Calculated properties

crystal & symmetry & case & functional & remark & result \\
\hline
Ni3C & R-3c & - & HSE06 & - & density of electronic states g(E) within roughly 0.4 eV on either side of the Fermi level 0.360 states/eV per atom \\
tetragonal SiS2 & - & ε_biax = +0.8% in the (110) plane & PBEsol & - & strain energy per atom 0.408 meV per atom; mean biaxial stress (tension positive) 0.434 GPa \\
Al2 Au1 Ba2 & R-3m, #166 & - & r²SCAN+SOC & - & average volume per atom 34.8 Å^3/atom \\
Br4I3Cl & Imm2 & - & LDA & - & average volume per atom 30.9 Å^3/atom \\
B4 Co2 Mo1 & Immm, #71 & - & PBEsol & - & computed E_gap 0.00 eV \\
Bi2 Cs2 Pb1 Sr1 & P-4m2, #115 & - & LAK & - & density of electronic states g(E) within roughly 0.2 eV on either side of the Fermi level 0.219 states/eV per atom \\
Pt2 W1 & Immm, #71 & under an applied pressure of 12 GPa & r2SCAN & - & average volume per atom 14.6 Å^3/atom \\
A15 V3Ga & - & - & optPBE-vdW & - & density of electronic states g(E) within roughly 0.2 eV on either side of the Fermi level 1.879 states/eV per atom \\
Hf2Pd & I4/mcm & - & PBEsol & - & density of electronic states g(E) within roughly 0.2 eV on either side of the Fermi level 1.109 states/eV per atom; Drude ħω_p (rms average over x, y and z) 2.123 eV; basal-plane Drude plasma energy ħω_p 1.775 eV; Drude plasma energy ħω_p along the c axis 2.686 eV; direction-averaged ρλ 27.07 10⁻¹⁶ Ω m²; basal-plane resistivity scaling figure of merit (ρ_0λ) 34.87 10⁻¹⁶ Ω m² \\
Nb2 Ta1 W3 & Cmm2, #35 & cell parameters taken from TaW3Mo2 & PBEsol & - & electron-phonon interaction constant lambda 0.406; average distance an electron travels between collisions at 300 K 10.63 nm \\
B2 Ga2 In1 Sb5 & R3m, #160 & - & r²SCAN+D3(BJ) & doubtful: it includes the strain energy of another functional's geometry & E_f 0.22 eV per atom \\
ordered AlP0.75As0.25 & P-4m2, #115 & +1.6% [100] uniaxial strain & MN12-SX & - & computed E_gap 2.15 eV \\
B3 In1 N2 Sb2 & P-4m2, #115 & - & PBEsol & - & average volume per atom 13.9 Å^3/atom \\
As1 Cs1 Zn1 & P-6m2, #187 & - & LAK & - & average volume per atom 32.2 Å^3/atom \\
CaAg2Se2 & P-3m1 & - & revTPSS & - & average volume per atom 22.8 Å^3/atom \\
Ge1 Se1 Sn1 Te1 & P4mm, #99 & - & r2SCAN & - & m_e* 0.23 m_0 \\
Au2 H1 P1 S4 & P1, #1 & cell parameters taken from Ag2HPS4 & HSE06 & - & computed E_g^dir 2.118 eV \\
Bi3 Co1 Mn3 Ru5 & Imm2, #44 & - & PBEsol & - & density of electronic states g(E) within roughly 0.4 eV on either side of the Fermi level 0.562 states/eV per atom; DOS spin polarization near E_F 71.53 %; highest Γ-point phonon frequency of the simulation cell 222.3 cm^-1; max. atomic spin moment m_s 3.613 μ_B; E_mix (ref. MnRu2Bi and MnCo2Bi, both Fm-3m) 5.471 meV per atom \\
Al1 In3 N7 Sc3 & R3m, #160 & - & r2SCAN & - & crystal density 6.249 g/cm3; average nearest-neighbor distance ⟨d_NN⟩ 2.235 Å; lattice constant a 3.190 Å; unit-cell parameter c 54.67 Å; ⟨d⟩ from the Al site to its 6 NNs 2.145 Å \\
ordered InSe0.25S0.75 & Pm, #6 & - & vdW-DF-C09 & - & E_f -0.61 eV per atom \\
Cs1 S2 Sc1 & R-3m, #166 & - & vdW-DF2 & without LO-TO splitting & top zone-centre optical mode 295 cm^-1 \\
Hf1 S2 Te2 Zr1 & Cm, #8 & ε_biax = -1% in the (100) plane & HSE06+D3(BJ) & - & density of electronic states g(E) within roughly 0.2 eV on either side of the Fermi level 0.067 states/eV per atom; strain energy per atom 1.935 meV per atom; mean biaxial stress (tension positive) -1.161 GPa \\
O8 Pt3 & R-3, #148 & - & SevenNet-0 (machine-learned potential) & without LO-TO splitting & top zone-centre optical mode 618 cm^-1 \\
InAl3P3As & Pmm2 & - & LDA & - & computed E_gap 1.24 eV \\
La1 N1 Sb1 Zn1 & R3m, #160 & - & PBEsol & - & c-axis resistivity–mean free path product 157.1 10⁻¹⁶ Ω m² \\
Cd1 Pb2 S2 Se1 & P-3m1, #164 & - & PBEsol & - & hole effective mass (harmonic mean over directions) 0.499 m_0; Hill-averaged shear modulus G_H 25.04 GPa; Young's modulus (Voigt–Reuss–Hill average) 66.53 GPa; elastic constant C11 93.34 GPa; elastic constant C12 50.33 GPa \\
Cd1 Cs1 Li1 Se2 & I-4m2, #119 & - & PBEsol & - & average volume per atom 27.4 Å^3/atom \\
ZrTaAlC & P-6m2 & - & MACE-MPA-0 (machine-learned potential) & - & incompressibility 149 GPa \\
CsSnSb & P3m1 & - & PET-MAD-S 1.6 (machine-learned potential) & - & average volume per atom 41.7 Å^3/atom \\
Al1 Nb1 O4 & Cmmm, #65 & ε_biax = +1% in the (100) plane & r2SCAN & - & strain energy per atom 3.624 meV per atom; mean biaxial stress (tension positive) 5.963 GPa \\
Mg1 O8 S2 Sr1 & P-3m1, #164 & - & LMBJ & doubtful & m_e* 1.11 m_0 \\
Pd3Ag & Pm-3m & -1.5% biaxial strain in the (001) plane & MACE-MPA-0 (machine-learned potential) & - & lowest zone-center optical phonon frequency (negative if imaginary) 119.6 cm^-1 \\